Calculated properties

With r2SCAN+D3(BJ), we obtain for Sn2PtS4Se2 in C2/m (remark: without LO-TO splitting) an ω_max(Γ) of 326 cm^-1.

Calculations on TiHg2Cu3 in P-3m1 with HSE06 (remark: without LO-TO splitting) yield an ω_max(Γ) of 224 cm^-1.